Calculated properties

We ran r²SCAN on a (041)-oriented surface of AlB$_2$Cr$_2$ MAB phase and found that its work function φ is 4.72 eV.
When a (116)-oriented surface of As$_2$InPd$_7$ (space group I4/mmm, #139) is calculated with r²SCAN+rVV10, the work function φ is 4.82 eV.
When a (010)-oriented surface of AgSe$_3$Sn$_2$ (space group Immm, #71) is calculated with r²SCAN+rVV10, the work function φ is 4.48 eV.
When the (10-14) surface of Li2SrMg2 (space group R-3m) is calculated with r²SCAN, the work function φ is 2.94 eV.